Task: estimate the PET-OMAD-S (machine-learned potential) result for Cu₃In₂Sn [Amm2].
Answer: volume 17.8 Å³ per atom

Q: What does PET-OMat-S (machine-learned potential) give for Mo₂IrAg₂Pt₃ [Pmm2] (uniaxial [001] strain of -1%)?
A: The energy relative to the unstrained cell is 1.428 meV/atom and the uniaxial stress, positive in tension is -2.479 GPa.